DFT results

r²SCAN run on Cu5Pd6Ta (space group Cmmm) finished: N(E) within ~0.4 eV of EF = 0.334 states/eV per atom
PBEsol run on InSrBa2 (space group P4/mmm), Eu atom occupying a Sr lattice site (EuSr), substituted fraction x = 1/8 finished: N(E) within ~0.4 eV of EF = 1.189 states/eV per atom, spin polarisation of the electronic states near the Fermi level = 8.46 %, total magnetization of the cell = 7.449 Bohr magnetons, largest local magnetic moment (spin contribution) = 7.206 Bohr magnetons
r2SCAN+SOC run on (11-20) HgCaBr2 surface (space group R-3m), thickness t = 6.2 Å (remark: doubtful: it includes the strain energy of another functional's geometry) finished: surface energy γ = 0.21 J/m²
rVV10 run on MoTiW2Se8 (space group Pmm2), neutral Se self-interstitial (Se_{i}), 24-atom supercell, elemental reference states (remark: doubtful: the cells may differ in a second way, such as a distortion that only some of them made, so their differences needn't come from the stated change) finished: formation enthalpy = 2.75 eV
MACE-MPA-0 (machine-learned potential) run on Zr5Se2S2 (space group C2/m) finished: shear sound speed (polycrystalline) = 2.347 km s⁻¹, θD from elastic constants = 282.1 K
MS0 run on double perovskite TaAlSr2O6, Ru atom occupying a Ta lattice site (RuTa), substituted fraction x = 1/4 finished: total magnetization of the cell = 3 Bohr magnetons, largest local magnetic moment (spin contribution) = 1.954 Bohr magnetons
HSE06 run on AuSnSb (space group R3), Zn substituting for Au (site 1 of 3), 1 in 12 finished: N(E) within ~0.4 eV of EF = 0.367 states/eV per atom
HSE06 run on chalcopyrite CuGaS2 (space group I-42d), Ru substituting for Cu, 1 in 10 finished: calculated maximum gap around the Fermi energy = 1.728 eV, calculated E_gap (HOMO-LUMO) = 1.728 eV, total magnetization of the cell = 3 Bohr magnetons, largest local magnetic moment (spin contribution) = 2.029 Bohr magnetons; vs lab value: undoped CuGaS2 (chalcopyrite, I-42d): band gap = 2.53 eV (298 K, direct)